We ran DD-PBE0 on HSE06 geometries on the B_Si-B_Si complex in 4H-silicon carbide (P63mc) (4H polytype, charge -1, spin 1/2, on the hexagonal site of Si and the hexagonal site of Si, about C1 symmetry, nucleus: C with 4 Si at 1.88 to 1.89 Å, 2.96 Å from the atom with the most spin) and found that its ¹³C isotropic hyperfine parameter a_iso is 13.1 MHz, its dipolar part of the ¹³C hyperfine interaction, (A∥ − A_iso)/2 is 3.96 MHz and its Voronoi atomic spin population ρ is 0.036 electrons.
When the Cl_C defect in cubic diamond (carbon) (charge 0, spin 3/2, about C2v symmetry, nucleus: C with 4 C at 1.51 to 1.58 Å, 3.2 Å from the atom with the most spin, mean of 4 alike) is calculated with r2SCAN on HSE06 geometries (remark: the ground state is unsure; in a test radical the isotropic part was over 25% off the all-electron value), the ¹³C isotropic hyperfine parameter a_iso is 8.37 MHz and the dipolar part of the ¹³C hyperfine interaction, (A∥ − A_iso)/2 is 0.42 MHz.